Crystal  System  Functional  Remark  Initial-state chemical shift of the O 1s binding energy from its mean in the defect-free film [eV]  Initial-state ΔBE(O 1s) vs. the same atom without the defect [eV]
amorphous indium gallium zinc oxide with an atomic ratio of In:Ga:Zn = 3:2:1  O atom (bonded to 2 In, 1 Ga and 1 Zn; 3.10 Å from the defect) at interstitial H (charge +1; as a hydroxyl; nearest metals Ga at 2.5 Å, In at 2.6 Å, In at 2.7 Å, In at 2.8 Å and In at 2.8 Å)  r2SCAN  not checked against measurements; a learned potential made the glass; without the cell's charged background, about 0.2 eV higher per unit of positive charge; with the core hole its sign may differ  0.27  0.38
amorphous In-Zn oxide (In:Zn = 1:5)  O atom (bonded to 4 Zn; 3.29 Å from the defect) at interstitial H (charge +1; as a hydroxyl; nearest metals Zn at 2.3 Å, Zn at 2.3 Å, Zn at 2.6 Å, Zn at 2.6 Å and Zn at 2.7 Å)  r2SCAN  not checked against measurements; a learned potential made the glass; without the cell's charged background, about 0.2 eV higher per unit of positive charge; with the core hole its sign may differ  0.20  -0.09
amorphous Ga-Zn mixed oxide with a molar Ga-to-Zn ratio of 2:1  O atom (bonded to 2 Ga and 2 Zn; 2.21 Å from the defect) at an O vacancy (charge +2; the missing O was bonded to 2 Ga and 2 Zn; nearest metals Ga at 2.1 Å, Ga at 2.3 Å, Zn at 2.4 Å, Zn at 2.7 Å and Ga at 3.6 Å)  r2SCAN  not checked against measurements; a learned potential made the glass; without the cell's charged background, about 0.2 eV higher per unit of positive charge; with the core hole its sign may differ  0.11  0.69
amorphous indium gallium zinc oxide with an atomic ratio of In:Ga:Zn = 2:1:3  O atom (bonded to 2 Ga and 1 Zn; 3.54 Å from the defect) at an O vacancy holding one H (charge +1; as H on metal; the missing O was bonded to 2 In and 2 Zn; nearest metals Zn at 2.0 Å, In at 2.1 Å, In at 2.4 Å, Zn at 2.5 Å and Zn at 3.5 Å)  r2SCAN  not checked against measurements; a learned potential made the glass; without the cell's charged background, about 0.2 eV higher per unit of positive charge; with the core hole its sign may differ  -0.22  0.03
amorphous In-Zn mixed oxide with a molar In-to-Zn ratio of 1:2  O atom (bonded to 4 In; 2.75 Å from the defect) at interstitial H (charge -1; as a hydroxyl; nearest metals Zn at 2.3 Å, Zn at 2.5 Å, In at 2.6 Å, In at 2.6 Å and In at 2.8 Å)  r2SCAN  not checked against measurements; a learned potential made the glass; it may ionize in a larger cell; metals trap two of the electrons, and in HSE06 such forms are almost never as stable as charge +1; includes a lasting rearrangement of the glass; without the cell's charged background, about 0.2 eV higher per unit of positive charge; with the core hole its sign may differ  -0.01  0.04
amorphous In-Ga mixed oxide with a molar In-to-Ga ratio of 2:1  O atom (bonded to 1 In and 2 Ga; 3.13 Å from the defect) at an O vacancy holding one H (charge +1; as H on metal; the missing O was bonded to 2 In and 1 Ga; nearest metals Ga at 1.9 Å, In at 2.1 Å, In at 2.4 Å, Ga at 3.0 Å and In at 3.1 Å)  r2SCAN  not checked against measurements; a learned potential made the glass; without the cell's charged background, about 0.2 eV higher per unit of positive charge; with the core hole its sign may differ  0.69  0.04
amorphous Ga-Zn mixed oxide with a molar Ga-to-Zn ratio of 1:5  O atom (bonded to 2 Ga and 1 Zn; 3.32 Å from the defect) at an O vacancy with one H 2.5 Å away (charge -1; as H on metal; the missing O was bonded to 1 Ga and 3 Zn; the metals nearest to the vacant site are Ga at 1.6 Å, Zn at 1.6 Å, Zn at 1.7 Å, Zn at 2.5 Å and Ga at 3.2 Å)  r2SCAN  not checked against measurements; a learned potential made the glass; metals trap two of the electrons, and in HSE06 such forms are almost never as stable as charge +1; without the cell's charged background, about 0.2 eV higher per unit of positive charge; with the core hole its sign may differ  -0.05  -0.15
amorphous indium gallium zinc oxide with an atomic ratio of In:Ga:Zn = 4:2:3  O atom (bonded to 2 In and 2 Zn; 3.22 Å from the defect) at interstitial H (charge +1; as a hydroxyl; nearest metals In at 2.6 Å, In at 2.7 Å, In at 2.8 Å, In at 2.9 Å and Ga at 3.1 Å)  r2SCAN  not checked against measurements; a learned potential made the glass; without the cell's charged background, about 0.2 eV higher per unit of positive charge; with the core hole its sign may differ  0.24  0.09
amorphous indium gallium zinc oxide with an atomic ratio of In:Ga:Zn = 2:3:1  O atom (bonded to 1 In, 2 Ga and 1 Zn; 2.72 Å from the defect) at an O vacancy (charge 0; the missing O was bonded to 3 In; nearest metals In at 1.8 Å, In at 2.0 Å, In at 2.5 Å, Zn at 3.4 Å and Ga at 3.5 Å)  r2SCAN  not checked against measurements; a learned potential made the glass; with the core hole its sign may differ  0.48  0.18
amorphous In-Zn mixed oxide with a molar In-to-Zn ratio of 1:3  O atom (bonded to 1 In and 3 Zn; 3.44 Å from the defect) at interstitial H (charge -1; as a hydroxyl; nearest metals Zn at 2.3 Å, Zn at 2.4 Å, Zn at 2.5 Å, Zn at 2.5 Å and Zn at 2.5 Å)  r2SCAN  not checked against measurements; a learned potential made the glass; it may ionize in a larger cell; metals trap two of the electrons, and in HSE06 such forms are almost never as stable as charge +1; without the cell's charged background, about 0.2 eV higher per unit of positive charge; with the core hole its sign may differ  -0.53  0.06
amorphous Ga-Zn mixed oxide with a molar Ga-to-Zn ratio of 5:1  O atom (bonded to 3 Ga; 2.88 Å from the defect) at an O vacancy holding two H (charge +2; as one H on metal and a hydroxyl; the missing O was bonded to 2 Ga and 1 Zn; nearest metals Ga at 1.8 Å, Ga at 2.1 Å, Zn at 2.5 Å, Ga at 2.9 Å and Ga at 3.1 Å)  r2SCAN  not checked against measurements; a learned potential made the glass; without the cell's charged background, about 0.2 eV higher per unit of positive charge; with the core hole its sign may differ  0.85  0.20
amorphous indium gallium zinc oxide with an atomic ratio of In:Ga:Zn = 2:1:2  O atom (bonded to 1 In and 2 Zn; 3.58 Å from the defect) at an O vacancy holding one H (charge +1; as H on metal; the missing O was bonded to 2 In and 1 Zn; nearest metals In at 2.1 Å, Zn at 2.5 Å, Zn at 2.6 Å, In at 2.7 Å and Zn at 3.2 Å)  r2SCAN  not checked against measurements; a learned potential made the glass; without the cell's charged background, about 0.2 eV higher per unit of positive charge; with the core hole its sign may differ  -0.20  0.30